First-principles data

We ran HSE06 on a tantalum interstitial (Ta(i)) in beta-trisilicon tetranitride (spin magnetic moments of 1 and 0 μB in charge states 0 and -1, respectively, metastable in charge state -1) (remark: one charge is never the lowest (negative U); such values missed their lab check) and found that its free-to-bound emission linewidth at 0 K (hole capture in charge state -1) is 0.50 eV.

When an H on metal at two interstitial H from a split H2 (charge 0) in amorphous In-Zn oxide (In:Zn = 2:1) is calculated with LAK on r2SCAN geometries (remark: such values missed their lab check, which had only other elements; a learned potential made the glass), the arithmetic mean of the ²H C_Q magnitudes at 4 sites is 0.042 MHz, the ²H nuclear quadrupole coupling constant C_Q (absolute value, minimum over 4 sites) is 0.032 MHz, the max abs(C_Q) for ²H over 4 sites is 0.060 MHz and the ²H NQCC (C_Q) magnitude scatter (1σ, N = 4 sites) is 0.013 MHz.

When an interstitial O2 molecule in 1:1:2 amorphous In-Ga-Zn oxide (ratio In:Ga:Zn) (adjacent to a void, where the charge 0 state is a triplet O2 molecule with no metal bound to either O) is calculated with DD-PBE0 (remark: a learned potential made the glass; not checked against measurements, and a related check on crystals missed; one site in one model; includes a lasting rearrangement of the glass), the transition level ε(0/2-) measured down from the CBM is 0.98 eV, the transition level ε(0/-) measured down from the CBM is 1.03 eV and the transition level ε(-/2-) measured down from the CBM is 0.94 eV.

We ran harmonic transition-state theory on optB88-vdW//rev-vdW-DF2 on the reaction CuCl* + H* → Cu* + HCl* on Al-terminated θ-CuAl2(001) precovered with 19.2 H per nm² (1.46 nm² cell) (remark: the same calculation in rev-vdW-DF2 missed its lab check on clean surfaces' barriers; the surface itself rearranges; the layer rearranges into a higher form than its reference, and a lower one may exist) and found that its log10 of the forward rate coefficient in s⁻¹ per surface site at 200 °C, for unit coverages of the reactants is -11.7, its log10 of the forward rate coefficient in s⁻¹ per surface site at 300 °C, for unit coverages of the reactants is -7.3, its log10 of the forward rate coefficient in s⁻¹ per surface site at 400 °C, for unit coverages of the reactants is -4.2 and its log₁₀(k_−1/s⁻¹), reverse step, per site with θ = 1 for each reacting adsorbate, T = 300 °C is 4.2.

We ran r2SCAN on HSE06 geometries on a manganese dopant on a gallium site next to a zinc dopant on a gallium site (Mn(Ga)–Zn(Ga)) in hexagonal gallium mononitride (charge -1, spin 2, about Cs symmetry, nucleus: Ga with 4 N at 1.95 Å, 3.2 Å from the atom with the most spin, mean of 2 alike) and found that its ⁶⁹Ga quadrupole coupling constant is -2.09 MHz and its integrated spin magnetization in the atom's Voronoi volume is 0.005 electrons.

We ran PBEsol ΔSCF on r2SCAN+rVV10 geometries on a C atom (in C7H11HfN; bonded to H, 2 C and Hf; one of 5 alike) of the adsorbed product of the step O-H* + O-Hf(C5H5)(NMe2)2* → (O)2Hf(C5H5)(NMe2)* + HNMe2 (earlier: HfCp(NMe2)3 binds at O-H and loses NMe2 as HNMe2) on hydroxylated monoclinic ZrO2(001), with 7.5 bridging OH per nm² (coverage 0.93 per nm²) (remark: its lab check passed, but had no case like this; the product may have lower forms) and found that its C 1s core-level binding energy (CLBE, from the surface's pre-adsorption vacuum level, aligned to one measured peak) is 289.70 eV.

We ran r2SCAN molecular dynamics on a recoiling Ga atom in GaP [F-43m] (bonded to 4 P, 144-atom cell at 0 K, kicked along [-1 0.15 0.55], 46° from pointing at a bonded neighbour, on a line that passes 1.1 Å from the P atom 4.4 Å ahead) (remark: not checked against measurements; may depend on the cell's size, as an interstitial ended nearer an image of its vacancy) and found that its threshold displacement energy for any permanent damage is 26.0 eV and its threshold displacement energy for Frenkel pair formation (not necessarily involving the struck atom) is 26.0 eV.

When the clean GaAs(110) surface after uptake of 11.8 Br atoms/nm² (surface unit cell of 1.35 nm²) is calculated with r2SCAN+rVV10 (remark: a rebuilt layer, which a real surface needn't reach), the number of broken back bonds per cell is 13.

When a Ga atom (bonded to 5 O; to 4 O without the defect; 3.61 Å from the defect) at interstitial H (charge -1; as H on metal; nearest metals Ga at 1.5 Å, Ga at 1.7 Å, Ga at 2.9 Å, In at 3.0 Å and In at 3.3 Å) in amorphous oxide of In and Ga in the atomic ratio 1:1 is calculated with LAK on r2SCAN geometries (remark: such values missed their lab check; a learned potential made the glass; usually not the lowest form at this charge; the sign means little, as η is near 1), the ⁷¹Ga quadrupole coupling constant (C_Q) is -14.4 MHz.

When the insertion channel of the gas-phase GeH2 + SiCl4 reaction leading to GeH2ClSiCl3 is calculated with ωB97X-D3(BJ), the q_Hirshfeld(Si) in the product is 0.26 e and the q_Hirshfeld(Ge) in the product is 0.25 e.

When a C atom (in C9H15Pt; bonded to 3 H and Pt; 5.1 Å above the adsorbate-free surface's top heavy atom) of the adsorbed product of the step Pt(MeCp)Me3 → C9H15Pt* + H* (Pt(MeCp)Me3 dissociates at a C-H bond of the ring's methyl) on Pt(111)-(2×2) with 0.25 ML of O in fcc sites (at a coverage of 0.94/nm²) is calculated with PBEsol ΔSCF on r2SCAN+rVV10 geometries (remark: not checked against measurements; the program warned about the relaxation's electronic state; the product may have lower forms; a charge-transfer final state, so the main line may lie higher), the C 1s binding energy plus the adsorbate-free surface's work function, minus the 1s binding energy of C bonded to 3 H and Pt in gas-phase Pt(MeCp)Me3 is 0.34 eV.

We ran RPBE//r2SCAN+rVV10 on the etch step (*Ge)GeF3 + HF(g) → *GeH + GeF4(g) (HF breaking the last Ge-Ge back bond; once the site has reacted with 2 F2) on fluorine-passivated Ge(100)-2×1 surface with one fluorine atom on each dimer atom (1.28 nm² supercell) (remark: not checked against measurements; may include the relief of strain in an etched pit; other bonds change too) and found that its E_rxn (non-interacting products minus non-interacting reactants) is -0.52 eV, its energy of the adsorbed products relative to the separated reactants is -0.14 eV and its desorption energy of the gas-phase product is -0.38 eV.